First-principles data

[r2SCAN+rVV10] (111)-oriented monoclinic Cs2 Sn2 Te5 surface (C2/c): surface energy per unit area = 0.21 J/m2
[r2SCAN+U] cubic Ba2 Cu1 O6 Ta1 (Fm-3m): frequency of the highest optical mode at q = 0 neglecting LO–TO splitting = 752 cm^-1, ratio of strongest-line to total infrared intensity (I_max/I_tot) = 54 %, maximum IR mode intensity = 9202 km/mol per formula unit, total IR intensity per unit volume = 130.33 km/mol per Å³, wavenumber of the most intense infrared absorption band = 243 cm^-1
[DFT (r2SCAN)] MgAl2Si4C6 (P-3m1): bulk modulus = 187 GPa
[DFT (r2SCAN)] (010)-oriented orthorhombic calcium orthostannate surface (Pbca): surface energy per unit area = 1.18 J/m2
[DFT (r2SCAN)] rhombohedral Au3 S3 Sb1 (R3c): magnetic moment = 0.00 μB per atom
[r2SCAN+U] rhombohedral Fe2 Mg1 O6 Pt1 (R3): heat of formation = -1.67 eV atom⁻¹
[DFT (r2SCAN)] tetragonal Ga2 Ge6 Mn1 Ru4 (I4122): heat of formation = -0.25 eV atom⁻¹
[hybrid DFT (HSE06)] orthorhombic Ga1 Ge3 O16 Ta1 Ti3 (Cmmm), temperature: 300: average isotopically pure lattice thermal conductivity at 300 K (BTE, HSE06) = 8.44 W/m·K, proportion of heat-carrying phonon scattering due to 4-phonon interactions at 300 K (Peierls-Boltzmann equation, HSE06 hybrid functional) = 8.0 %, phonon MFP at 50% of cumulative κL at 300 K from the HSE06 Boltzmann transport equation = 30.5 nm
[DFT (r2SCAN)] monoclinic Be1 Os1 Pt1 Si1 (P21): heat of formation = -0.42 eV atom⁻¹
[DFT (r2SCAN)] tetragonal In2 La3 Na1 Se8 (I-42d): ρ_calc = 5.36 g/cm^3, cohesive energy = 4.34 eV atom⁻¹
[DFT (r2SCAN)] monoclinic La1 N1 O5 Sr1 Ti2 (Pc): ρ_calc = 5.70 g/cm^3, decomposition energy (negative if stable) = 11 meV/atom, cohesive energy = 6.62 eV atom⁻¹
[Boltzmann equation in PET-OMat, on a structure that the potential relaxed and DFT didn't] Pb2Fe2Si2O9 (Pbam), temperature: 300: proportion of lattice thermal conductivity due to interband phonon tunnelling at 300 K (Boltzmann transport, machine-learned interatomic potential) = 26.00 %, four-phonon scattering fraction for heat-carrying phonons at 300 K (BTE, MLIP) = 10.0 %, phonon mean free path at 50% cumulative lattice thermal conductivity at 300 K (BTE, machine-learning potential) = 3.1 nm, a-axis lattice thermal conductivity at 300 K (BTE, machine-learned potential) = 2.20 W/m·K, phononic thermal conductivity κph parallel to the crystallographic b axis at 300 K from the BTE with a machine learning potential (MLP) = 1.36 W/m·K, c-axis lattice thermal conductivity at 300 K from the Boltzmann transport equation with a machine-learned potential = 1.68 W/m·K